First-principles data

alpha-quartz silicon dioxide, Siᵢ center, charge +1, spin 1/2, about C1 symmetry, nucleus: O with 3 Si at 1.74 to 1.85 Å, 1.85 Å from the atom with the most spin by HSE06 (remark: the state is in doubt) → a_iso(¹⁷O) -35.0 MHz, ¹⁷O dipolar hyperfine coupling T (A∥ = a_iso + 2T) -4.47 MHz, eQV_zz/h at the ¹⁷O nucleus 5.85 MHz, EFG asymmetry parameter η 0.03, N↑ − N↓ in the atom's Voronoi cell 0.034 electrons, atomic s spin population ρs (PAW sphere) 0.004 electrons
baddeleyite-type hafnium dioxide, Cr_Hf center, charge -2, spin 2, about C1 symmetry, nucleus: O with 3 Hf at 2.05 to 2.17 Å, 2.76 Å from the atom with the most spin by PBEsol on HSE06 geometries → a_iso(¹⁷O) -4.58 MHz, ¹⁷O dipolar hyperfine coupling T (A∥ = a_iso + 2T) -0.95 MHz, eQV_zz/h at the ¹⁷O nucleus 0.66 MHz, N↑ − N↓ in the atom's Voronoi cell 0.031 electrons